With r2SCAN, we obtain for a (010) slab of monoclinic In$_2$Al$_2$N$_3$P (space group Cm) (7.0 Å film) an ionization energy of 5.59 eV. With PBEsol, we obtain for the (010) surface of Sc2GaN3 (space group Immm) (6.7 Å film) an ionization energy of 4.10 eV. With PBEsol, we obtain for a (110) slab of cubic ordered Sn$_{0.5}$Ge$_{0.5}$ (space group F$\bar{4}$3m) (11.0 Å film, hydrogen-capped) an ionization energy of 4.45 eV. Calculations on a (010) slab of orthorhombic GeSc$_2$SeTe$_3$ (space group Imm2) (11.6 Å film) with HSE06 yield an ionization energy of 4.88 eV. Calculations on a two-dimensional structure of monoclinic ordered MoS$_{1.5}$Se$_{0.5}$ (space group P2$_1$/m) (1 layer) with rev-vdW-DF2 (remark: doubtful) yield an ionization energy of 6.17 eV. Calculations on a (0001) slab of corundum-type gallium sesquioxide (4.5 Å film) with HSE06@PBE yield an ionization energy of 7.47 eV. With PBEsol, we obtain for the (100) surface of In2Ga3As5 (space group I-4m2) (8.2 Å film) an ionization energy of 4.86 eV. In experiments on AlAs (F-43m), the ionisation energy is 6 eV. With PBEsol, we obtain for a (11$\bar{2}$0) slab of WZ aluminium arsenide (12.0 Å film) an ionization energy of 5.43 eV.